First-principles data

When the (110) surface of ScZrRuCo [F-43m] (11.2 Å film) is calculated with BEEF-vdW, the average DOS within approximately ±0.2 eV of the Fermi level is 0.778 states/eV per atom.
We ran r2SCAN on the (0001) surface plane of Al4 Rh3 [R$\bar{3}$m, no. 166] (6.7 Å film) and found that its average DOS within approximately ±0.2 eV of the Fermi level is 0.477 states/eV per atom.
We ran HSE06 on Fe1 Zr3 [Cmcm, no. 63] and found that its average DOS within approximately ±0.2 eV of the Fermi level is 0.908 states/eV per atom.
When the (100) surface of O'3-NaNiO2 [C2/m] (10.0 Å film) is calculated with PBEsol, the average DOS within approximately ±0.2 eV of the Fermi level is 0.241 states/eV per atom, the spin polarization near the Fermi level is -49.13 % and the largest local magnetic moment (spin contribution) is 0.690 μB.
We ran MVS on Nb2V3Mo2 [R-3m] and found that its average DOS within approximately ±0.2 eV of the Fermi level is 1.155 states/eV per atom.
When the (010) surface plane of Ca2 In1 [Pnma, no. 62] (10.6 Å film) is calculated with r2SCAN, the average DOS within approximately ±0.2 eV of the Fermi level is 0.821 states/eV per atom.
We ran HSE06 on MgPt2Ni [I4/mmm] and found that its average DOS within approximately ±0.2 eV of the Fermi level is 0.228 states/eV per atom, its spin polarization near the Fermi level is -7.31 % and its largest local magnetic moment (spin contribution) is 1.347 μB.
When the (110) surface plane of Al5 Co1 Cu3 Ni1 [P4mm, no. 99] (4.1 Å film) is calculated with PBEsol, the average DOS within approximately ±0.2 eV of the Fermi level is 0.544 states/eV per atom and the largest local magnetic moment (spin contribution) is 0.300 μB.
When Mo1 Ta5 [C2/m, no. 12] is calculated with MVS, the average DOS within approximately ±0.2 eV of the Fermi level is 0.990 states/eV per atom.
We ran LDA on the (010) surface plane of Nb1 Rh1 [P2$_1$/m, no. 11] (9.1 Å film) and found that its average DOS within approximately ±0.2 eV of the Fermi level is 1.095 states/eV per atom.
When the (110) surface plane of Sn3 Te1 [P4/mmm, no. 123] (6.1 Å film) is calculated with v2-sregTM (remark: doubtful), the average DOS within approximately ±0.2 eV of the Fermi level is 0.550 states/eV per atom.
When the (100) surface plane of Ta8 Ti1 [I4/mmm, no. 139] (19.6 Å film) is calculated with PBEsol, the average DOS within approximately ±0.2 eV of the Fermi level is 1.224 states/eV per atom.
When the (10$\bar{1}$1) surface plane of ordered Ga$_{0.4}$Al$_{0.6}$ [R$\bar{3}$m, no. 166] (7.5 Å film) is calculated with HISS (remark: doubtful), the average DOS within approximately ±0.2 eV of the Fermi level is 0.260 states/eV per atom.
When the (100) surface plane of Co3 Pd1 [I4/mmm, no. 139] (7.2 Å film) is calculated with HISS (remark: doubtful: the run may have ended in a false, metastable or unconverged electronic or spin state), the average DOS within approximately ±0.2 eV of the Fermi level is 0.199 states/eV per atom, the spin polarization near the Fermi level is -14.03 % and the largest local magnetic moment (spin contribution) is 2.363 μB.
We ran r2SCAN on the (110) surface of AuSn [P4/mmm] (4.9 Å film) (remark: doubtful) and found that its average DOS within approximately ±0.2 eV of the Fermi level is 0.507 states/eV per atom.
We ran PBEsol on a (100)-oriented slab of Ba1 Co1 Ni1 P2 (about 8 Å thick) (remark: doubtful) and found that its average DOS within approximately ±0.2 eV of the Fermi level is 0.615 states/eV per atom.